Calculations on Hg substituting for Al (Hg<sub>Al</sub>) in CsCl-type FeAl (25% Hg) with DFT (PBEsol) yield a D(E) averaged from about 0.4 eV below to about 0.4 eV above E<sub>F</sub> of 1.138 states/eV per atom, a spin polarization near the Fermi level of -51.87 %, a cell spin magnetic moment of 3.998 μ_B and a largest atomic spin magnetic moment of 1.075 μ_B. Calculations on In substituting for Ge in stannite Cu2ZnGeS4 [I-42m] (1 in 5) with r2SCAN+rVV10 yield a ΔE<sub>sub</sub> of -0.5 eV. Calculations on the silver lead bromide Ag<sub>2</sub>PbBr<sub>4</sub> [No. 12] with HSE06 hybrid DFT yield a theoretical smallest valence-to-conduction band gap at the same k-point of 3.649 eV and a hole conductivity effective mass (directional harmonic mean) of 1.663 m_e. Calculations on the (11-20) surface of TiCu2Al4 [R3m] (7.0 Å film) with HSE06 hybrid DFT yield a theoretical E<sub>g</sub> of 0.0 eV. Calculations on Na substituting for Ni (Na<sub>Ni</sub>) in CuAu-type NiPt (1 in 16) with vdW-DF2 yield a D(E) averaged from about 0.4 eV below to about 0.4 eV above E<sub>F</sub> of 1.452 states/eV per atom, a spin polarization near the Fermi level of -23.50 %, a cell spin magnetic moment of 12.71 μ_B and a largest atomic spin magnetic moment of 0.697 μ_B. Calculations on Al substituting for Si (Al<sub>Si</sub>) in magnesium lanthanum rhodium silicide MgLaRhSi<sub>2</sub> [No. 119] (1 in 10) with HSE06 hybrid DFT yield a ΔE<sub>sub</sub> of 0.9 eV. With DFT (PBEsol), we obtain for Hf<sub>3</sub>NbCN<sub>2</sub> [No. 44] an E<sub>form</sub> of -1.2 eV/atom. Calculations on scheelite-type BaWO<sub>4</sub> [No. 88] with HISS yield a theoretical maximum bandgap in the neighbourhood of the Fermi energy of 7.282 eV and a theoretical HOMO-LUMO energy gap ΔE<sub>HL</sub> of 7.282 eV.